DFT results

Q: What does r2SCAN+rVV10 give for the (010) 180° domain wall in orthorhombic Pca21 HfO₂ (tetragonal distortion pattern preserved, polar layers offset by half a unit cell, strain perpendicular to the polar axis of 0% along a and +1.5% along b)?
A: The mean Hf bond length inside a domain is 2.150 Å, the mean bond distance around Hf atoms at the domain wall is 2.184 Å and the d_mean(Hf) at the domain-wall-motion transition state is 2.129 Å.

Task: estimate the r2SCAN+rVV10 result for the (010) 180° domain wall in orthorhombic Pca21 Hf₀.₅Zr₀.₅O₂ (with the tetragonal pattern kept and the polar layers in register, cations ordered in planes that alternate along b).
Answer: mean Hf bond length inside a domain 2.144 Å, mean Zr bond length inside a domain 2.160 Å, mean bond distance around Hf atoms at the domain wall 2.158 Å, mean bond distance around Zr atoms at the domain wall 2.182 Å, d_mean(Zr) at the domain-wall-motion transition state 2.178 Å and d_mean(Hf) at the domain-wall-motion transition state 2.178 Å